Si(110), with one H on each top Si atom, etch step (*Si)(*SiH)2Si• + Cl2(g) → (*Si)(*SiH)2SiCl + Cl(g) (the dangling bond taking Cl from Cl2), 1.25 nm² cell
functional: rev-vdW-DF2//r²SCAN+rVV10
remark: not checked against measurements; without the halogen atom's spin-orbit coupling
pre-reaction adsorption energy (negative = favorable): -0.30 eV

bare α-quartz SiO2(0001), closed by siloxane bridges, reaction SiH(NMe2)3 → SiH(NMe2)2* + NMe2* (dissociative adsorption), 1.44 nm² cell
functional: HSE06-D3(BJ)//r²SCAN+rVV10
remark: not checked against measurements
adsorption energy prior to reaction (negative values indicate binding): -0.63 eV

uncovered amorphous Al$_{2}$O$_{3}$ surface, ligand transfer O* + TiF4 → O-TiF3* + F*, which hands F to a top Al atom (originally bonded to 3 O), surface unit cell of 1.11 nm²
functional: HSE06-D3(BJ)//r²SCAN+rVV10
remark: not checked against measurements; one patch of a glass that a learned potential made
pre-reaction adsorption energy, negative for a bound state: -2.65 eV

bare Ge(100)-p(2×2), buckled-dimer reconstruction, reaction MgCp2 → Mg(C5H5)* + C5H5* (dissociative adsorption), surface cell area 1.28 nm²
functional: r²SCAN+rVV10
remark: not checked against measurements
adsorption energy prior to reaction, negative for binding: -0.96 eV
reaction energy relative to the separated reactants: -0.91 eV
reaction energy at the most stable site found, from separated reactants to product: -1.39 eV

H-terminated Si$_{0.5}$Ge$_{0.5}$(100)-(2×1) with one H per dimer atom, etch step (*Ge)2(*SiH)Ge• + CH3Cl(g) → (*Ge)2(*SiH)GeCl + CH3(g) (the dangling bond taking Cl from CH3Cl), 1.22 nm² supercell
functional: rev-vdW-DF2//r²SCAN+rVV10
remark: not checked against measurements; one random arrangement of the alloy
pre-reaction adsorption energy (negative = favorable): -0.25 eV
ΣE(isolated products) − ΣE(isolated reactants): 0.10 eV
energy of reaction from infinitely separated reactants to surface-bound products prior to desorption: 0.03 eV
desorption energy of the gas-phase product: 0.07 eV

NH$_{2}$/H-terminated GaN(10$\bar{1}$0) (one NH$_{2}$ per surface Ga, one H per surface N), reaction N-H* + Ti(NMe2)4 → N-Ti(NMe2)3* + HNMe2 (first ligand exchange), 0.99 nm² surface cell
functional: r²SCAN+rVV10
remark: not checked against measurements
adsorption energy prior to reaction (negative values indicate binding): -0.91 eV
final-state energy with the by-product desorbed, referenced to the isolated reactants: -0.52 eV
net energy change for adsorption plus surface reaction, starting from separated reactants and excluding product desorption: -0.40 eV

β-Si3N4(0001) with 6.0 NH2 and 6.0 NH per nm², reaction N-H* + SnMe(NMe2)3 → N-SnMe(NMe2)2* + HNMe2 (first ligand exchange), 1.50 nm² cell
functional: RPBE//r²SCAN+rVV10
remark: not checked against measurements
adsorption energy prior to reaction (negative values indicate binding): 0.34 eV
final-state energy with the by-product desorbed, referenced to the isolated reactants: 0.23 eV
energy of the separated products relative to the separated reactants for the best site identified: 0.09 eV
net energy change for adsorption plus surface reaction, starting from separated reactants and excluding product desorption: 0.37 eV
gaseous product desorption energy: -0.14 eV

LiF(100), ligand transfer F* + Sn(CH3)4 → CH3* + SnF(CH3)3, which hands CH3 to a top Li atom (originally bonded to 5 F), surface unit cell of 1.18 nm²
functional: rev-vdW-DF2//r²SCAN+rVV10
remark: not checked against measurements
pre-reaction adsorption energy, negative for a bound state: -0.28 eV
energy change of reaction, separated reactants to products after desorption: 2.46 eV
energy change from the separated reactants to the products as adsorbed, desorption not included: 2.07 eV
E$_{des}$ of the gaseous product: 0.39 eV

AlN(10$\bar{1}$0), otherwise clean, reaction AlCl3(g) + NH2* → NH(AlCl2)* + HCl(g) (exchange with a surface group; the two bonds swap partners) at a surface Al atom, H* on a neighboring N, 1.23 nm² periodic cell
functional: RPBE//r²SCAN+rVV10
remark: not checked against measurements
adsorption energy prior to reaction (negative values indicate binding): -2.14 eV
final-state energy with the by-product desorbed, referenced to the isolated reactants: -0.91 eV